DFT-r2SCAN run on rammelsbergite (NiAs2) (Pnnm) finished: shear modulus = 66 GPa, Young's modulus = 169 GPa
DFT-r2SCAN run on Al1 Li4 N6 Si1 Sr2 Y1 (Cm, No. 8) finished: shear modulus = 58 GPa, Young's modulus = 142 GPa
r2SCAN+rVV10 run on Cu1 Na2 Nd1 Si5 Sr3 Zn4 (P6₃mc, No. 186) finished: shear modulus = 41 GPa, Young's modulus = 97 GPa
DFT-r2SCAN run on As1 Au2 Ge3 In1 (Pmma, No. 51) finished: shear modulus = 31 GPa, Young's modulus = 82 GPa
DFT-r2SCAN run on B1 O1 Sc1 (R-3m, No. 166) finished: shear modulus = 72 GPa, Young's modulus = 182 GPa
r2SCAN+rVV10 run on Al1 Cd1 Sb1 Te1 (Pmn2₁, No. 31) finished: shear modulus = 21 GPa, Young's modulus = 56 GPa
DFT-r2SCAN run on Ag1 Ba4 Cu5 (Amm2, No. 38) finished: shear modulus = 12 GPa, Young's modulus = 29 GPa
DFT-r2SCAN run on CsCo3S4 (P6/mmm) finished: shear modulus = 9 GPa, Young's modulus = 24 GPa